Computed values

crystal  space group  case  method  remark  result  experiment
Sc-Nb-Zn compound Sc₂NbZn  P4/mmm, #123  -2.4% biaxial strain parallel to (100)  r2SCAN  -  cell length c 7.793 Å; crystallographic density D_x 5.439 g/cm^3; mean NN distance 2.899 Å; distance from scandium to the closest atom in its first coordination shell 2.854 Å; longest center-to-vertex distance in the Sc coordination polyhedron 3.187 Å; ε_zz (z normal to the (100) plane) 1.918 %  -
tricalcium dinitride (Ca₃N₂)  P-3m1, #164  +1.2% biaxial strain parallel to (10-10)  HSE06  -  cell length c 6.710 Å; crystallographic density D_x 2.831 g/cm^3; mean NN distance 2.395 Å; distance from calcium to the closest atom in its first coordination shell 2.327 Å; longest center-to-vertex distance in the Ca coordination polyhedron 2.776 Å; ε_zz (z normal to the (10-10) plane) -1.384 %  unstrained Ca3N2 (γ): density = 2.63 g/cm³ (X-ray)
Sb₄AlNAs₄  I-4, #82  +1% [110] uniaxial strain  r2SCAN  -  cell length c 7.253 Å; crystallographic density D_x 5.486 g/cm^3; mean NN distance 2.350 Å; distance from arsenic to the closest atom in its first coordination shell 2.452 Å; longest center-to-vertex distance in the As coordination polyhedron 2.685 Å; average strain perpendicular to the loading direction -0.267 %  -
boron nitride (BN)  P-6m2, #187  +1% [0001] uniaxial strain  r2SCAN+rVV10  doubtful  cell length c 6.572 Å  unstrained BN (α-BN, graphite type, P-6m2): a = 2.504, c = 6.674 Å
Ag₂HgGeTe₄  I-42m, #121  +1% biaxial strain parallel to (100)  r2SCAN  -  cell length c 12.84 Å; crystallographic density D_x 6.386 g/cm^3; mean NN distance 2.699 Å; distance from silver to the closest atom in its first coordination shell 2.772 Å; longest center-to-vertex distance in the Ag coordination polyhedron 2.775 Å; ε_zz (z normal to the (100) plane) -1.389 %  -
Cs₂BiOF₅  I4mm, #107  -  r2SCAN  doubtful: two programs disagree under PBEsol  cell length c 9.610 Å  -
LaNb2Ru3  P4/mmm  +2.4% biaxial strain in the (100) plane  r2SCAN  -  cell length c 11.02 Å; crystallographic density D_x 9.328 g/cm^3; mean NN distance 2.744 Å; distance from ruthenium to the closest atom in its first coordination shell 2.629 Å; longest center-to-vertex distance in the Ru coordination polyhedron 3.244 Å; ε_zz (z normal to the (100) plane) -1.234 %  -
In2Al3As2Sb3  R3m  -  r2SCAN  doubtful: two programs disagree under PBEsol  cell length c 53.31 Å  -